DFT (LDA) predicts that (Mg, Ti) co-doped layered hexagonal GaN with 8.33% Mg and 8.33% Ti on the cation sites, layers held flat (lattice-matched in plane to wurtzite (0001), biaxially strained by -2%, one SQS supercell (Ga$_{40}$Mg$_4$Ti$_4$N$_{48}$)) (remark: the same calculation in HSE06 missed its lab check) has a theoretical band gap (counting any defect levels) of 1.99 eV.
HSE06 on r2SCAN+rVV10 geometries predicts that ZrO$_2$ in the polar orthorhombic Pca2_1 structure with N substituted on 3.12% and Cl on 3.12% of the anion sites (Zr$_{32}$O$_{60}$N$_2$Cl$_2$ simulation cell under stress-free conditions, homogeneous 180° switching through the Pbcm structure with oxygen crossing the metal-atom planes) has a theoretical band gap (at the transition state) of 4.93 eV.
HSE06 on r2SCAN+rVV10 geometries gives perovskite BaZrO3 with 1 C for Zr in 8 formula units (stress-free, space group R3m) (remark: not checked against measurements; its symmetry isn't settled) a theoretical band gap of 4.92 eV.
HSE06 on r2SCAN+rVV10 geometries predicts that a bilayer of MoSiGeN4 (N-Si-N-Mo-N-Ge-N from the bottom) in AbBcBbA BaAcAaB stacking (sites lettered from the bottom, anions in capitals) (remark: not checked against measurements) has a theoretical band gap of 1.28 eV.
rev-vdW-DF2 gives a bilayer of GaSe-type GaInTe2 (Te-Ga-In-Te from the bottom) in AbbA BaaB stacking (sites lettered from the bottom, anions in capitals) (remark: not checked against measurements) a theoretical band gap of 0.78 eV.
HSE06 on r2SCAN+rVV10 geometries predicts that polar orthorhombic (Pca21) HfO$_2$ with Sc on 6.25% of the cation sites and compensating vacancies on 1.56% of the O sites ((001) epitaxial film, -1% biaxial strain, alloy modeled by one Hf$_{30}$Sc$_2$O$_{63}$ SQS, polarization reversal of 32 formula units along the lowest path found without constraints) has a theoretical band gap (at the transition state) of 5.27 eV.
optB86b-vdW gives a bilayer of GaSe-type GaInS2 (S-In-Ga-S from the bottom) on ZrS2 in AbC AccA stacking (bottom-up stacking notation, uppercase anions, strained into a commensurate 1×1 cell) (remark: not checked against measurements) a theoretical band gap of 1.14 eV.
HSE06 on r2SCAN+rVV10 geometries predicts that orthorhombic antipolar Hf$_{0.75}$Zr$_{0.25}$O$_2$ (space group No. 61, Pbca) containing gallium on 12.5% of its cation sites and charge-balancing oxygen vacancies on 3.12% of its O sites (fully relaxed, single Hf$_{21}$Zr$_7$Ga$_4$O$_{62}$ SQS) (remark: not checked against measurements) has a theoretical band gap (counting any defect levels) of 5.47 eV.
DFT (LDA) gives antipolar orthorhombic (Pbca) HfO2 with Ba on 6.25% of the cation sites and compensating vacancies on 3.12% of the O sites (clamped to the polar phase's (111) plane at 0% biaxial strain, in its own lowest orientation, one quasi-random Hf30Ba2O62 cell) (remark: not checked against measurements) a theoretical band gap (counting any defect levels) of 4.00 eV.
rev-vdW-DF2 with spin-orbit coupling predicts that a heterobilayer of WS$_2$ stacked on polar α-In$_2$Se$_3$ (√7×√7 on 2×2 cells, rotated by 19°, the polar layer strained to fit, the polar layer's dipole away from WS2, which lies on its sixfold side) (remark: not checked against measurements; rough, as the gap is nearly or fully closed) has a theoretical band gap of 0.07 eV.
DFT (LDA) gives polar orthorhombic (Pca21) Hf$_{0.5}$Zr$_{0.5}$O$_2$ with Ca on 6.25% of the cation sites and compensating vacancies on 3.12% of the O sites (in-plane lattice fixed to the polar phase's (111) plane at 0% biaxial strain, most stable orientation of this phase, one Hf$_{15}$Zr$_{15}$Ca$_2$O$_{62}$ special quasirandom structure) (remark: not checked against measurements) a theoretical band gap (counting any defect levels) of 3.52 eV.
HSE06 on r2SCAN+rVV10 geometries gives Hf$_{0.5}$Zr$_{0.5}$O$_2$ + 6.25 at.% La + 6.25 at.% Ta (cation basis), orthorhombic Pbca, antipolar (in-plane lattice fixed to the polar phase's (001) plane at -2% biaxial strain, most stable orientation of this phase, one Hf$_{14}$Zr$_{14}$La$_2$Ta$_2$O$_{64}$ special quasirandom structure) (remark: not checked against measurements) a theoretical band gap (counting any defect levels) of 5.13 eV.
HSE06 on r2SCAN+rVV10 geometries gives α-PbO2-type TiO2 with 4 Sb for Ti and 1 Ti vacancy in 12 formula units (lowest-energy configuration found, zero stress, space group P1) (remark: not checked against measurements; the α-PbO2-type cell's phonons weren't tested) a theoretical band gap of 4.07 eV.
HSE06 on r2SCAN+rVV10 geometries gives a ZrS$_2$-supported SnSSe layer (Se-Sn-S bottom to top) in AbC BcA registry (bottom-up stacking notation, uppercase anions, strained into a commensurate 1×1 cell) (remark: not checked against measurements) a theoretical band gap of 1.36 eV.
HSE06 on r2SCAN+rVV10 geometries predicts that vacancy-compensated N-doped Hf$_{0.5}$Zr$_{0.5}$O$_2$ (monoclinic, P21/c) with 3.12% N on anion sites and 1.56% vacancies on O sites (in-plane lattice fixed to the polar phase's (111) plane at +2% biaxial strain, most stable orientation of this phase, one Hf$_{16}$Zr$_{16}$O$_{61}$N$_2$ special quasirandom structure) (remark: not checked against measurements) has a theoretical band gap (counting any defect levels) of 4.70 eV.
DFT (LDA) gives Cd-substituted ZnO in the layered hexagonal phase, kept flat, with Cd at 25% cation-site occupancy (lattice-matched in plane to wurtzite (0001), biaxially strained by +1%, one SQS supercell (Zn$_{36}$Cd$_{12}$O$_{48}$)) (remark: the same calculation in HSE06 missed its lab check) a theoretical band gap (counting any defect levels) of 0.60 eV.
HSE06 on r2SCAN+rVV10 geometries predicts that monoclinic (P21/c) HfO2 with Al on 6.25% of the cation sites and P on 6.25% of the cation sites (stress-free, one quasi-random Hf28Al2P2O64 cell) (remark: not checked against measurements) has a theoretical band gap (counting any defect levels) of 5.75 eV.
hybrid DFT (HSE06) gives tetragonal P42/nmc ZrO$_2$ co-doped with Y on 3.12% of cation sites and Cl on 1.56% of anion sites (fully relaxed, single Zr$_{31}$YO$_{63}$Cl SQS) (remark: not checked against measurements; the tetragonal cell is distorted, and is tetragonal only on average) a theoretical band gap (counting any defect levels) of 5.69 eV.
DFT-PBEsol predicts that polar orthorhombic (Pca21) ZrO$_2$ with Tb on 12.5% of the cation sites and compensating vacancies on 3.12% of the O sites (fully relaxed, single Zr$_{28}$Tb$_4$O$_{62}$ SQS) (remark: not checked against measurements; a more distorted form of the stress-free polar phase is lower; 4f levels left out) has a theoretical band gap (counting any defect levels) of 3.48 eV.
r2SCAN+rVV10 predicts that (Ca, W) co-doped monoclinic HfO$_2$ (P21/c) with 6.25% Ca and 6.25% W on the cation sites (fully relaxed, single Hf$_{28}$Ca$_2$W$_2$O$_{64}$ SQS) (remark: not checked against measurements) has a theoretical band gap (counting any defect levels) of 2.81 eV.
r2SCAN+rVV10 gives HfO$_2$ + 9.38 at.% Y + 9.38 at.% V (cation basis), orthorhombic Pbca, antipolar (fully relaxed, single Hf$_{26}$Y$_3$V$_3$O$_{64}$ SQS) (remark: not checked against measurements) a theoretical band gap (counting any defect levels) of 1.86 eV.
DFT (r2SCAN) predicts that polar orthorhombic (Pca21) Hf$_{0.5}$Zr$_{0.5}$O$_2$ with Sr on 3.12% of the cation sites and compensating vacancies on 1.56% of the O sites (in-plane lattice fixed to the polar phase's (111) plane at -3% biaxial strain, most stable orientation of this phase, one Zr$_{16}$Hf$_{15}$SrO$_{63}$ special quasirandom structure) (remark: not checked against measurements) has a theoretical band gap (counting any defect levels) of 4.11 eV.
HSE06 on r2SCAN+rVV10 geometries predicts that the AbbA BccB stacking configuration of a parallel GaS bilayer (out-of-plane pressure of 1 GPa, stacking labeled bottom to top, anions in uppercase) (remark: not checked against measurements) has a theoretical band gap of 2.76 eV.
rev-vdW-DF2 with spin-orbit coupling predicts that a bilayer of HfSSe (S-Hf-Se from the bottom) on GaSe in AbbA BcA stacking (sites lettered from the bottom, anions in capitals, strained to a common lattice) (remark: not checked against measurements) has a theoretical band gap of 0.72 eV.
DFT (r2SCAN) gives rock salt Zn0.67Mg0.33O with uncompensated vacancies on 4.17% of the O sites (fully relaxed, single Zn$_{32}$Mg$_{16}$O$_{46}$ SQS) (remark: the same calculation in HSE06 missed its lab check) a theoretical band gap (counting any defect levels) of 1.31 eV.
HSE06 on r2SCAN+rVV10 geometries gives wurtzite ZnO doped with 8.33% Co on the cation sites (fully relaxed, single Zn$_{44}$Co$_4$O$_{48}$ SQS) (remark: this method missed its lab check; a structure has almost no gap, so the k-mesh may be too coarse) a theoretical band gap (counting any defect levels) of 1.96 eV.
HSE06 on r2SCAN+rVV10 geometries gives wurtzite AlN with Mg on 8.33% of the cation sites and Hf on 8.33% of the cation sites ((0001) film at +1% biaxial strain, one quasi-random Al40Mg4Hf4N48 cell, lowest unconstrained path found for polarization reversal in 48 formula units) a theoretical band gap (at the transition state) of 3.73 eV.
HSE06 on r2SCAN+rVV10 geometries predicts that perovskite SrZrO3 with 1 Sr for Zr and 1 O vacancy in 8 formula units (lowest arrangement found, stress-free, space group P1) (remark: not checked against measurements) has a theoretical band gap of 4.11 eV.
DD-PBE0 on r2SCAN+rVV10 geometries gives perovskite CaTiO$_3$ with 4 Ca replaced by Ba and 4 Ti by Zr in a supercell of 8 formula units (one SQS realization, zero-stress geometry, s.g. P1) (remark: not checked against measurements) a theoretical band gap of 4.35 eV.
hybrid DFT (HSE06) gives (Y, Mo) co-doped monoclinic HfO$_2$ (P21/c) with 12.5% Y and 6.25% Mo on the cation sites (fully relaxed, single Hf$_{26}$Y$_4$Mo$_2$O$_{64}$ SQS) (remark: not checked against measurements) a theoretical band gap (counting any defect levels) of 3.12 eV.
HSE06 on r2SCAN+rVV10 geometries predicts that wurtzite ZnO doped with 25% Ca on the cation sites ((0001) epitaxial film, -2% biaxial strain, alloy modeled by one Zn$_{36}$Ca$_{12}$O$_{48}$ SQS, polarization reversal of 48 formula units along the lowest path found without constraints) has a theoretical band gap (at the transition state) of 3.13 eV.
HSE06 on r2SCAN+rVV10 geometries gives polar orthorhombic (Pca21) HfO$_2$ with Gd on 12.5% of the cation sites and compensating vacancies on 3.12% of the O sites ((001)-oriented film at -2% epitaxial strain, biaxial, one Hf$_{28}$Gd$_4$O$_{62}$ special quasirandom structure, uniform switching through the t-phase) (remark: 4f levels left out) a theoretical band gap (at the transition state) of 5.62 eV.